DFT results

When the (110) surface of K2LaO6At in Fm-3m (9.2 Å film) is calculated with HSE06, the theoretical band gap E<sub>g</sub> is 1.85 eV. We ran r2SCAN on the (010) monoclinic Ru<sub>3</sub>Pt<sub>2</sub>Ni surface in Cm (4.1 Å thick) and found that its electronic density of states near the Fermi level (within about 0.2 eV) is 0.885 states/eV per atom, its degree of spin polarisation around E<sub>F</sub> is -7.51 % and its maximum spin magnetic moment on a single atom is 1.282 Bohr magnetons. We ran PBEsol on a neutral P vacancy defect (site 3 of 5) in trigonal Ga<sub>6</sub>NP<sub>5</sub> in P3m1 (48-atom simulation cell, with respect to the elemental phases) and found that its energy of formation is 2.86 eV. We ran PBEsol+DMFT on Ba2V3O9 in P21 and found that its largest paramagnetic-state d-shell local moment at long times is 0.994 Bohr magnetons and its maximum equal-time d-shell moment is 1.575 Bohr magnetons. We ran r2SCAN on the (010) orthorhombic ordered In<sub>0.2</sub>Al<sub>0.8</sub>As<sub>0.6</sub>Sb<sub>0.4</sub> surface in Imm2 (6.3 Å thick) and found that its ionization potential is 5.07 eV. We ran r2SCAN on Nb5Ru in P4/mmm and found that its a is 3.241 angstrom and its cell length c is 9.819 angstrom. When trigonal HfNiAuAl in P-3m1 is calculated with r2SCAN, the a is 4.241 angstrom, the cell length c is 8.338 angstrom, the ρ is 11.79 g/cm3, the mean NN distance is 2.547 angstrom and the shortest interatomic distance is 2.520 angstrom. We ran PET-OMat-S (machine-learned potential) on a neutral Pt vacancy (site 3 of 4) in MoPt9In2 in P4/mmm (24-atom cell, from the pure elements) and found that its energy of formation is 1.08 eV. When the (11-20) hexagonal GeC surface in P-6m2 (6.4 Å thick) is calculated with PBEsol, the theoretical band gap E<sub>g</sub> is 0.00 eV. We ran r2SCAN on monoclinic Y<sub>2</sub>CuAgSe<sub>4</sub> in Pm and found that its formation enthalpy is -1.42 eV/atom. When a (10-10)-oriented film of Hf<sub>3</sub>RhPd<sub>2</sub>Al<sub>3</sub> (film thickness ~12 Å, plane indexed on the ordered lattice, Li replacing the outermost Pd atoms) is calculated with r2SCAN, the E<sub>vac</sub> − E<sub>F</sub> is 3.61 eV. We ran r2SCAN on Hf4NbMoC4N2 in C2 and found that its formation enthalpy is -0.96 eV/atom. When the (001) tetragonal Sc<sub>2</sub>Ge surface in P4/nmm (14.8 Å thick) is calculated with HSE03 (remark: doubtful: it includes the strain energy of another functional's geometry), the surface energy per unit area is 0.99 J/m². When tetragonal In<sub>3</sub>Te in P4/mmm is calculated with OFR2 (remark: doubtful), the electronic density of states near the Fermi level (within about 0.2 eV) is 0.263 states/eV per atom. When Zn substituting for Sn in TiCoSn in Pnma (1 in 8) is calculated with PET-OMAD-S (machine-learned potential), the substitution energy is 0.94 eV. When tetragonal Ba<sub>2</sub>AgSbO<sub>6</sub> in I4/m is calculated with MS0, the theoretical E<sub>g</sub> (direct) is 1.480 eV. We ran HSE06 on P incorporated on the Te sublattice in trigonal La<sub>3</sub>Te<sub>2</sub>S in P-3m1 (1 in every 8 substituted) and found that its substitution energy is -0.31 eV. When Sn substituting for Ga in a sheet of GaSF (1 in 12) is calculated with r2SCAN, the M<sub>tot</sub> per cell is 1 Bohr magnetons and the maximum spin magnetic moment on a single atom is 0.174 Bohr magnetons. When the (10-10) hexagonal FeCoSi surface in P-62m (5.1 Å thick) is calculated with HISS, the theoretical band gap E<sub>g</sub> is 0.00 eV. When Cl substituting for S in a sheet of YSI (1 in 12) is calculated with HSE06 (remark: doubtful: it includes the strain energy of another functional's geometry), the substitution energy is 1.35 eV. When orthorhombic TaPt<sub>2</sub>Pd in Pmmn is calculated with PET-OMAD-S (machine-learned potential), the isotropic shear modulus μ (Hill approximation) is 99.74 GPa, the aggregate Young's modulus Y (VRH) is 265.0 GPa, the polycrystalline Poisson's ratio ν (Hill average) is 0.328, the polycrystalline P-wave velocity is 4.590 km s⁻¹, the shear sound speed (polycrystalline) is 2.320 km s⁻¹ and the Debye temperature from elastic constants is 312.8 K. When a neutral Co-on-P antisite in tetragonal Ta<sub>4</sub>CoP in I422 (24-atom supercell) is calculated with PBEsol+DMFT, the largest paramagnetic-state d-shell local moment at long times is 0.110 Bohr magnetons and the maximum equal-time d-shell moment is 1.461 Bohr magnetons. We ran SOGGA on tetragonal Rh<sub>3</sub>Al in P4/mbm and found that its electronic density of states near the Fermi level (within about 0.4 eV) is 0.883 states/eV per atom. We ran HISS on CaW2B6 in Immm and found that its electronic density of states near the Fermi level (within about 0.4 eV) is 0.214 states/eV per atom.